First-principles data

tetragonal Pd2CuSn [P4/mmm, no. 123], neutral Cu-on-Sn antisite defect, 32-atom host supercell / HSE06 (remark: doubtful: the average over energy may be far from the value at the Fermi level itself, and can even change the other way) / mean density of states in a window of roughly ±0.4 eV centred on EF: 0.251 states/eV per atom
tetragonal Sr5Si2Bi [I4/mcm, no. 140], neutral vacant Bi site, pure-element reservoirs, 32-atom supercell / vdW-DF3-opt2 (remark: doubtful: it includes the strain energy of another functional's geometry) / energy of formation: 3.3 eV